First-principles data

Be₃SiAs₂Se₂ (space group Pmc2₁) by HSE06 with spin-orbit coupling where it matters, over all directions → electron effective mass 0.32 m_e
GaZnY₂SiAsO₂ (space group R3m) by HSE06 with spin-orbit coupling where it matters, over all directions → electron effective mass 0.38 m_e
HgSmCsTe₃ (space group Cmcm) by HSE06 with spin-orbit coupling where it matters, over all directions (remark: without spin-orbit coupling) → electron effective mass 0.32 m_e
ordered CdTe₀.₅S₀.₅ (space group P-4m2) by HSE06 with spin-orbit coupling where it matters, over all directions → electron effective mass 0.14 m_e
Na₄TeO₅ (space group P-1) by r2SCAN, without spin-orbit coupling, over all directions → electron effective mass 0.48 m_e
half-Heusler TiNiGe (space group F-43m) by HSE06 with spin-orbit coupling where it matters, over all directions → electron effective mass 0.68 m_e
MnAlSi (space group I4mm) by HSE06 with spin-orbit coupling where it matters, over all directions → electron effective mass 1.01 m_e
MgAs₂Br₂ (space group R-3m) by HSE06 with spin-orbit coupling where it matters, over all directions → electron effective mass 0.36 m_e
Cd₂SiO₄ (space group Fddd) by HSE06 with spin-orbit coupling where it matters → electron effective mass 0.33 m_e
AlGaO₃ (space group R3c) by r2SCAN, without spin-orbit coupling, over all directions → electron effective mass 0.36 m_e
MgCdZn2Te4 (space group R3m), carriers: both by HSE06 with spin-orbit coupling where it matters, over all directions → electron effective mass 0.13 m_e
Cd₆MgCaBaP₆ (space group P312) by r2SCAN, over all directions → electron effective mass 0.18 m_e